DFT results

## Fe2Pd3Ni in C2/m
PBEsol results
lowest optical phonon at the zone centre (negative if imaginary): 108.9 cm⁻¹

## SnPt5 in C2/m, #12
MACE-MPA-0 (machine-learned potential) results
lowest optical phonon at the zone centre (negative if imaginary): 60.66 cm⁻¹

## GaCoTaLi in F-43m, #216
MACE-MPA-0 (machine-learned potential) results
lowest optical phonon at the zone centre (negative if imaginary): 174.8 cm⁻¹

## Al2Fe3Si in P6_3/mmc, #194
PBEsol results
lowest optical phonon at the zone centre (negative if imaginary): 118.7 cm⁻¹

## Mo6W5V in Immm, #71
PBEsol results
lowest optical phonon at the zone centre (negative if imaginary): 121.8 cm⁻¹

## ZnCd4STe4 in R3m, #160
PBEsol results
lowest optical phonon at the zone centre (negative if imaginary): 21.63 cm⁻¹

## Rh5HfY4 in P4/mmm, #123
PBEsol results
lowest optical phonon at the zone centre (negative if imaginary): 38.36 cm⁻¹

## InY3Mg2 in P-3m1, #164
PET-MAD-S 1.6 (machine-learned potential) results
lowest optical phonon at the zone centre (negative if imaginary): 75.69 cm⁻¹